| Formula | Space group | System | Method | Remark | Result |
|---|---|---|---|---|---|
| α-cristobalite SiO2(101) with a single-silanol density of 4.9 nm⁻² | - | band of the antisymmetric C-H stretch of CH3 bonded to Hf (2 modes per cell) at the reacting site after the step O-H* + Hf(MeCp)2Me(OMe) → O-Hf(MeCp)2Me* + MeOH, computational cell 1.6 nm² in area | GGA-PBEsol | such values missed their lab check in r2SCAN+rVV10; the product may have lower forms | harmonic wavenumber (intensity-weighted mean) 3018 cm-1 |
| silicon (100) surface in the 2×1 reconstruction with one fluorine atom bonded to each dimer atom | - | C atom (in C4H10Al; bonded to 2 H, C and Al; one of 2 alike) of reacted AlEt3 (split into C4H10AlF (with F from the slab, on F) and C2H5 (on Si)), 0.85 nm⁻² coverage | r2SCAN on r2SCAN+rVV10 geometries | other products may be lower | Bader charge of C (ground state) -0.67 e; Bader charge of C (with the core hole, counting its charge) -1.33 e; adsorbate's gain of Bader electrons with the core hole (which overstates the charge transfer) 0.10; range of the initial-state C 1s shifts over the like atoms (highest less lowest) 0.09 eV |
| bare monoclinic HfO2(001) | - | ordered monolayer of the carboxylic acid C12H24O3 (R-COOH → RCOO* + H*, R = 11-hydroxyundecyl, H* on a surface anion) | rev-vdW-DF2 | this kind of calculation missed its lab check; at one density or more, includes a rearrangement of the surface | packing density with the lowest energy per molecule (out of 2.53 and 3.79) 2.53 molecules/nm² |
| cubic diamond (C) | - | substitutional barium (BaC), 1 × 10^20 defects per cm^3, each with charge +2 and 2 unpaired electrons, no phonon scattering by free carriers | HSE06 (partly with r2SCAN force constants) + T-matrix and Boltzmann transport | the same calculation in r2SCAN missed its lab check on dopants that give free carriers; leaves out scattering by the defect's spin or reorientation; from a small supercell, whose images affect the defect strongly | lattice thermal conductivity at 200 K 472 W/(m K); lattice thermal conductivity at 400 K 397 W/(m K); lattice thermal conductivity at 600 K 371 W/(m K) |
| a-In–Ga–Zn–O with cation ratio In:Ga:Zn = 3:2:1 | - | O atom (neighbours Zn at 1.96 Å (which has 4 O), In at 1.99 Å (4 O), In at 2.07 Å (5 O)), undefected host, quenched structure no. 2, broadening width 1 eV, energies corrected to reproduce the experimental peak in ZnO | r2SCAN with half a core hole | not checked against measurements; a learned potential made the glass | peak cross-section of the O K-edge absorption (1st of 3 peaks) 0.72 Mb; peak cross-section of the O K-edge absorption (2nd of 3 peaks) 1.06 Mb; peak cross-section of the O K-edge absorption (3rd of 3 peaks) 0.44 Mb |
| Si2CN4 | Aea2 | Rh on C's site | HSE | - | emission width at 300 K (hole capture at charge -1) 0.75 eV |
| bare Ge(100), with buckled dimers (p(2×2)) | - | band of the N-C stretch of CH3 bonded to N (mixed with the C-C stretch of CH3 bonded to C; the 3rd highest in wavenumber of 3 such; 3 modes per cell) at the reacting site after the step Hf(NEtMe)4 → Hf(NEtMe)3* + NEtMe*, 1.3 nm² cell | rev-vdW-DF2 | the product may have lower forms | harmonic wavenumber (intensity-weighted mean) 975 cm-1 |
| N-modified Cu(111) (4.6 N nm⁻² added to the bare surface) | - | recoil ejection of CuN from the surface, CuN kicked as a unit along the outward surface normal, shared ligands included, bound by 8 Cu-Cu, 1 Cu-N and 3 N-Cu bonds, Cu 0.27 Å below the topmost atom, 0.66 nm² supercell, T = 0 K | r²SCAN | this method missed its lab check on differences between elements' cohesive energies | frozen-atom removal energy (to take neutral CuN far away with every atom frozen) 7.08 eV |
| gaseous AsO2I | - | name: iododioxoarsenic | binary-encounter-Bethe (BEB) theory on Hartree-Fock orbitals with an ωB97M-V threshold | this method missed its lab check | peak total electron-impact ionization cross section 9.62 Å² |
| cubic gallium aluminum arsenide (Ga7AlAs8) | F-43m, no. 216 | tungsten substituting for gallium (WGa), ordered alloy, Wyckoff position 4a, coordinated by 4 As at an average distance of 2.46 Å, chemical potentials referenced to the elemental phases | HSE | a hybrid suits this metal reservoir poorly; not checked against measurements | formation energy with Fermi level in mid gap 3.56 eV; most stable charge with Fermi level in mid gap 1 e; formation energy with Fermi level at valence band top (charge +1) 2.81 eV; formation energy with Fermi level at valence band top (charge 0) 3.74 eV; formation energy with Fermi level at valence band top (charge -1) 5.17 eV |
| Hf(NMe2)4 adsorbed on hydroxylated monoclinic ZrO2(001), with 7.5 bridging OH per nm² | - | coverage 0.93 per nm², reacted: HfC8H26N4 (with H2 from the surface, on O) | RPBE-D3//r2SCAN+rVV10 | not checked against measurements; other products may be lower | reactive adsorption energy from the gas (negative if exothermic) -2.90 eV |
| reaction Rh(acac)(CO)2* + O* → Rh(CO)2* + CH3C(O)2CHC(CH3)O* on Rh(100) | - | acac: acetylacetonate | harmonic transition-state theory on rev-vdW-DF2 | this method missed its lab check on barriers; only an estimate, as no saddle converged | log10 of the forward rate constant in s⁻¹ (200 °C, per site at unit coverages) -14.8; log10 of the forward rate constant in s⁻¹ (300 °C, per site at unit coverages) -9.9; log10 of the forward rate constant in s⁻¹ (400 °C, per site at unit coverages) -6.5; log10 of the backward rate constant in s⁻¹ (300 °C, per site at unit coverages) -3.1 |
| wurtzite ZnO | P63mc, no. 186 | nickel substituting for zinc (NiZn), charge 0, spin 1, about Cs symmetry, nucleus: O with 4 Zn at 1.97 to 1.98 Å, 4.95 Å from the atom with the most spin | r2SCAN on HSE06 geometries | in a test radical the isotropic part was over 25% off the all-electron value | isotropic ¹⁷O hyperfine coupling a -1.07 MHz; axial ¹⁷O hyperfine coupling b (A∥ = a + 2b) -0.28 MHz |
| tetragonal zinc tin oxide (Zn2SnO4) | P4122, no. 91 | selenium substituting for oxygen (SeO), at the 8d position surrounded by 3 Zn and 1 Sn atoms at 2.04 Å on average | r2SCAN with HSE06 band edges | - | zero phonon line (electron capture at charge +1) 1.79 eV; relaxation energy (electron capture at charge +1) 0.64 eV; mean phonon energy (electron capture at charge +1) 55 meV; lower bound on the Huang Rhys factor (electron capture at charge +1) 11.7; classical barrier to nonradiative capture (electron capture at charge +1) 0.52 eV; emission width at 300 K (electron capture at charge +1) 0.50 eV |
| monoclinic Ga2O3 | - | complex formed by magnesium substituting for gallium and tin substituting for gallium (MgGa–SnGa), charge +1, spin 1/2, on the Ga site with 6 O at a mean 2.00 Å and the Ga site with 6 O at a mean 2.00 Å, about C1 symmetry, nucleus: Sn with 6 O at 1.99 to 2.11 Å, part of the defect, 4.82 Å from the atom with the most spin | HSE | - | net spin on the atom (in its Voronoi cell) 0.000 electrons |
| Al2O3 film on the Ga-terminated GaAs(001) substrate | - | added Mg atom (bonded to 3 O at 1.95 to 2.08 Å and 1 As at 2.50 Å; at the interface) at a Ga dangling bond (backed by two As and one O) with Mg in place of the Ga (charge 0; at the interface) in a stack | PBEsol ΔSCF on HSE06 geometries | atoms' shifts narrowly missed their lab check; one small model of the interface; includes a wider rearrangement of the stack; atoms move off their sites; the defect has rebonded away from its first site | core-level Mg 2p binding energy (from the valence band maximum of GaAs, calibrated to one measured line) 49.58 eV |
| cubic Ru | Fm-3m, no. 225 | pure shear stress on the (001) plane in the [100] direction | r²SCAN | - | strain normal to the plane (at 1.4% shear strain) 0.0 %; strain normal to the plane (at 3.5% shear strain) 0.2 % |
| aniline adsorbed on bare amorphous Al2O3 | - | coverage 0.90 per nm², intact | r2SCAN+rVV10 | one small patch, and a learned potential made the glass | shortest bond from adsorbate N to surface Al 2.03 Å; largest change in C-N bond length on adsorption 0.056 Å; largest change in C-C bond length on adsorption -0.013 Å; largest change in N-H bond length on adsorption 0.010 Å |
| c-In2O3 | - | complex formed by tin substituting for indium and interstitial oxygen (Sn_In–O_i), charge 0, spin 1/2, on the In site with 6 O at a mean 2.19 Å, about C1 symmetry, nucleus: O with 1 Sn at 2.04 Å, 1 In at 2.11 Å and 1 O at 2.14 Å, part of the defect and with the most spin | r2SCAN on HSE06 geometries | this charge is never the stable one; in a test radical the isotropic part was over 25% off the all-electron value | isotropic ¹⁷O hyperfine coupling a -77.6 MHz; axial ¹⁷O hyperfine coupling b (A∥ = a + 2b) -91.3 MHz |
| isolated Sn adatom on a 1T-PtSe2 monolayer | - | - | transition-state theory on r2SCAN+rVV10 | this method missed its lab check on barriers; relaxed in another spin state, of nearly the same energy; may depend on the cell and k-mesh | rate per path of hopping in the easiest direction (25 °C) 6e+10 s⁻¹ |
| 4H-SiC | - | complex formed by titanium substituting for silicon and the nitrogen interstitial (Ti_Si–N_i), 4H polytype, charge +2, spin 1/2, on the quasi-cubic site of Si, about Cs symmetry, nucleus: Ti with 5 C at 1.96 to 2.79 Å, 1 N at 2.15 Å and 2 Si at 2.64 Å, part of the defect, 2.15 Å from the atom with the most spin | HSE | transition-metal guests' couplings missed their lab check | principal ⁴⁷Ti hyperfine value (smallest in size) 1.01 MHz; principal ⁴⁷Ti hyperfine value (middle in size) 1.14 MHz; principal ⁴⁷Ti hyperfine value (largest in size) 2.51 MHz; core-polarization part of the isotropic ⁴⁷Ti hyperfine coupling -0.17 MHz |
| interstitial Si near the interface of HfO2/SiO2 on Si(001) | - | 1.7 Å into the amorphous SiO2 from interface 2, the first interface of SiO2 with HfO2, bonded to 2 O at charge +2, bonded to 3 O + 1 Si at charge 0 | HISS | one site in one model; shallow levels aren't counted; includes a wider rearrangement of the stack | stable charge with the Fermi level at the VBM of Si 2 e; stable charge with the Fermi level at the CBM of Si 1 e |
| gallium nitride (GaN) | P63mc, no. 186 | ordered alloy with magnesium at a site fraction x = 1/8 on the gallium sublattice, WZ structure, P3m1 Ga7MgN8 cell, charge state q = 0, tension ∥ [0001], other σij = 0 | r²SCAN | run without spin, though a magnetic state lies lower at the highest stress | transverse strain (perpendicular to the load and to [2-1-10], at 1% tensile strain) -0.2 %; transverse strain (perpendicular to the load and to [2-1-10], at 2.5% tensile strain) -0.6 %; transverse strain (perpendicular to the load and to [2-1-10], at 5% tensile strain) -1.0 %; transverse strain (perpendicular to the load and to [2-1-10], at 7.5% tensile strain) -1.3 %; transverse strain (perpendicular to the load and to [2-1-10], at 10% tensile strain) -1.6 %; transverse strain (perpendicular to the load and to [2-1-10], at 12.5% tensile strain) -1.7 % |
| bare Al(111) | - | gain peak (mostly the umbrella of CH3 bonded to Al) in the infrared difference spectrum (after less before, reacting groups only, field normal to the surface, 20 cm-1 line width) of the step SiMe3* → SiMe2* + Me* (earlier: SiMe3(NMe2) dissociates at its bond to NMe2), 1.1 nm² cell | r2SCAN+rVV10 | such values missed their lab check in r2SCAN+rVV10; the product may have lower forms | harmonic wavenumber 1185 cm-1 |
| OH/NH-terminated β-Si3N4(0001) (6.0 OH/nm², 6.0 NH/nm²) | - | etch step (*N)SiF3 + HF(g) + H2O(g) → *NH + H2O(g) + SiF4(g) (HF breaking the last Si-N back bond, with H2O as the proton's relay; once the site has reacted with 2 HF), simulation box with 1.50 nm² in-plane area | r2SCAN+rVV10 | this method missed its lab check on barriers; the adsorbed state has already changed a bond; the reference surface relaxed to a lower form; the surface is metastable, as it has a lower form | activation barrier (from the adsorbed state) 1.32 eV |